First-principles data

| Crystal | Space group | System | Method | Remark | Result | measured |
|---|---|---|---|---|---|---|
| Rb₃SeO₄H | P4̄3m | - | HSE06 hybrid DFT | - | calculated smallest direct gap 4.628 eV | - |
| TlCdInI2Br4 | C2 | - | DFT (PBEsol) | without LO-TO splitting | highest zone-center phonon frequency 170 cm-1 | - |
| AuLa₂Si₃ | P6̄m2 | - | DFT (PBEsol) | - | lowest optical phonon at the zone centre (negative if imaginary) 83.84 cm⁻¹; resistivity from phonons at 300 K (in the basal plane) 35.69 μΩ cm; resistivity from phonons at 300 K (along c) 193.9 μΩ cm; electrons' mean free path at 300 K 3.754 nm | - |
| Lu₂Ba₃S₆ | I4/mmm | - | r2SCAN+D3(BJ)-ATM | - | hole mass (harmonic mean over directions) 0.697 m_e | - |
| α-As2Te3 | C2/m | -2% biaxial strain in the (001) plane | r2SCAN+D3(BJ) | - | energy relative to the unstrained cell 4.755 meV/atom; mean in-plane stress, positive in tension -1.368 GPa | - |
| TaWS₃Se | P3m1 | - | rVV10 | - | density of states within about 0.2 eV of the Fermi level 0.443 states/eV per atom | - |
| PdCsBr₃ | C2/m | +1.5% equibiaxial strain in (100) | M06-SX | - | calculated smallest direct gap 3.155 eV | - |
| anti-K2NiF4-type Bi₂Ca₄O | - | sheared by +4.5% between the [100] and [001] axes | DFT (PBEsol) | doubtful: two programs disagree under PBEsol | mean electronic relative permittivity 10.70; long-wavelength refractive index (mean over directions) 3.271 | - |
| Zr3InB | Pm-3m | - | HSE06 hybrid DFT | - | density of states within about 0.2 eV of the Fermi level 0.439 states/eV per atom; shear modulus (Hill average) 92.47 GPa; Young's modulus (Hill average) 221.9 GPa; elastic constant C11 280.6 GPa; elastic constant C12 44.69 GPa; elastic constant C44 78.52 GPa | - |
| KAgAl2S4 | I-42m | - | DFT (PBEsol) | - | formation energy -0.90 eV/atom | - |
| AuPdPtZr | Pmmm | - | r2SCAN meta-GGA | - | density 14.39 g/cm³; mean distance to the nearest neighbour 2.809 Å; lattice constant a 3.961 Å; lattice constant b 3.985 Å; lattice constant c 4.310 Å; mean distance from the Pt site to its 12 nearest neighbours 2.890 Å | - |
| InAuTe₂ | I4̄2d | - | AM05 | - | volume 32.9 Å³/atom | - |
| Ru₂Mo₃Cr | R3̄m | +1.2% equibiaxial strain in (112̄0) | MACE-MPA-0 (machine-learned potential) | - | volume 14.7 Å³/atom | - |
| wurtzite CdO | P6₃mc | +3% equibiaxial strain in (101̄0) | HISS | - | calculated smallest direct gap 1.818 eV; energy relative to the unstrained cell 9.594 meV/atom; mean in-plane stress, positive in tension 3.305 GPa | unstrained CdO (Fm-3m): smallest direct gap 2.2 eV |
| NiTiZr₂ | P4/mmm | - | DFT (PBEsol) | - | elastic constant C13 109.8 GPa; elastic constant C33 140.9 GPa; elastic constant C44 60.13 GPa; Drude plasma energy (mean over directions) 4.052 eV; Drude plasma energy (in the basal plane) 4.227 eV; Drude plasma energy (along c) 3.676 eV | - |
| HfCa₄Ge₃O₁₂ | P1̄ | - | r2SCAN meta-GGA | - | calculated band gap 3.81 eV | - |
| In₄BAs₂PSb₂ | Cm | - | DFT (PBEsol) | - | lowest optical phonon at the zone centre (negative if imaginary) 30.67 cm⁻¹ | - |
| wurtzite BeO | P6₃mc | +1% equibiaxial strain in (101̄0) | DFT-LDA | - | lowest optical phonon at the zone centre (negative if imaginary) 326.4 cm⁻¹; mean electronic relative permittivity 3.106; long-wavelength refractive index (mean over directions) 1.762 | unstrained BeO (hexagonal, P63mc): refractive index 1.72 (at 589 nm); unstrained BeO (wurtzite, P63mc): electronic permittivity 2.95 |
| InN | F4̄3m | -2.4% equibiaxial strain in (001) | HSE06 hybrid DFT | - | calculated smallest direct gap 0.471 eV | unstrained InN (zincblende, F-43m): band gap 0.61 eV (direct) |
| ilmenite TiNiO3 | R-3 | - | B1WC | not the ground state | largest spin moment on one atom 1.653 μB | ordered moment 2.25 μB (ilmenite, for Ni) |
| ReTa₄ | R3̄m | - | r2SCAN+rVV10 | - | density of states within about 0.2 eV of the Fermi level 0.825 states/eV per atom | - |
| Pt₂HfSr | P4/mmm | - | HSE06 hybrid DFT | - | density of states within about 0.2 eV of the Fermi level 0.416 states/eV per atom; mean Fermi velocity 5.756 10⁵ m/s; shear modulus (Hill average) 40.97 GPa; Young's modulus (Hill average) 107.6 GPa; elastic constant C11 166.4 GPa; elastic constant C12 72.81 GPa | - |
| Cs₂GeClBr₅ | I4mm | - | PET-OMAD-S+D3(BJ) (machine-learned potential) | - | formation energy -1.47 eV/atom | - |
| TlCs₄ICl₄ | I4/m | - | r2SCAN meta-GGA | - | hole mass (harmonic mean over directions) 0.611 m_e; highest zone-centre vibration of the computed cell 131.4 cm⁻¹; energy of mixing from Cs4TlCl5 and Cs4TlI5 in the I4 structure 11.97 meV/atom | - |